{"compound": "amorphous ZrO2/amorphous Al2O3 heterostructure", "system": "O vacancy (charge 0; 3.0 Å into the amorphous Al2O3 from the interface; nearest its centre are Al at 1.6 Å, Al at 1.8 Å and Al at 2.1 Å) in a stack", "method": "PBEsol on HSE06 geometries", "remark": "atoms' shifts narrowly missed their lab check; one small model of the interface", "O 1s ΔBE due to the defect (initial state, single atom, r = 2.7 Å from the defect centre) [eV]": -0.05, "initial-state contribution to the defect-induced O 1s binding-energy shift ΔEB of an individual atom 2.8 Å from the defect center (algebraically lower of 2 distinct shifts at that distance) [eV]": -0.27, "initial-state O 1s BE shift due to the defect for the atom with the higher of 2 distinct values 2.8 Å from its center [eV]": 0.15, "Al 2p ΔBE due to the defect (initial state, single atom, r = 2.9 Å from the defect centre) [eV]": -0.02, "O 1s ΔBE due to the defect (initial state, single atom, r = 2.9 Å from the defect centre) [eV]": -0.12, "Al 2p ΔBE due to the defect (initial state, single atom, r = 3.0 Å from the defect centre) [eV]": -0.11}